VNCl<sub>4</sub> (space group P-1, no. 2), oxygen substituting for nitrogen, 1-in-6 replacement / r²SCAN+D3(BJ) / net μ<sub>spin</sub> per cell: 1 μ_B
EuHg<sub>3</sub>, thin (0001)-oriented layer, film thickness ~8 Å / PBEsol (remark: not the ground state) / a: 6.693 angstrom / average nearest-neighbor distance ⟨d<sub>NN</sub>⟩: 3.179 angstrom / geometric thickness (center to center of the outermost atoms): 5.283 angstrom
IrPt<sub>2</sub>B<sub>2</sub> (space group C2/m, no. 12) / PBEsol / E<sub>form</sub>: -0.19 eV per atom
(010) HfTi<sub>2</sub>GeO<sub>8</sub> surface (space group Immm, no. 71), 9.7 Å thick film / HSE06 / ionization potential: 8.36 eV
CuInS<sub>2</sub> (copper indium disulfide) (space group Pnma, no. 62) / r2SCAN (remark: doubtful) / direction-averaged hole mass m<sub>h</sub> (harmonic mean): 0.892 mₑ; vs lab value: CuInS2 (roquesite, I-42d): hole mass 1.3 m_e (Hall effect)
GeSi<sub>3</sub>C<sub>3</sub>Sn (space group P3m1, no. 156), phosphorus substituting for silicon (site 2 of 6), 16.7% P substitution / HSEsol / DOS within ~0.4 eV of E<sub>F</sub>: 0.103 states/eV per atom
ScTi<sub>4</sub>Rh<sub>5</sub> (space group P4/mmm, no. 123) / PET-MAD-S 1.6 (machine-learned potential) / volume per atom: 15.2 Å³ per atom
Mg<sub>2</sub>Ge (dimagnesium germanide) (space group P-62m, no. 189), (10-10)-oriented surface, 12.3 Å thick film / PBEsol / work function Φ: 3.67 eV
Zn<sub>5</sub>S<sub>2</sub>SeTe<sub>2</sub> (space group I-4m2, no. 119), neutral sulfur vacancy, supercell of 30 atoms / r2SCAN / theoretical largest eigenvalue gap in the neighborhood of the Fermi level: 1.929 eV / theoretical E<sub>LUMO</sub> − E<sub>HOMO</sub>: 1.929 eV
Ta<sub>4</sub>Rh<sub>3</sub> (space group P6/mmm, no. 191), neutral rhodium vacancy, supercell of 28 atoms / r2SCAN / DOS within ~0.4 eV of E<sub>F</sub>: 0.743 states/eV per atom
Zn<sub>3</sub>HgV<sub>4</sub>O<sub>14</sub> (space group C2, no. 5) / r2SCAN / CBM effective mass: 1.87 mₑ
Sc4PtAu3 (space group Pmmm), neutral Au-on-Sc antisite (next to 6 Au, 2 Pt and 6 Sc), 32-atom cell / HISS / DOS within ~0.4 eV of E<sub>F</sub>: 0.439 states/eV per atom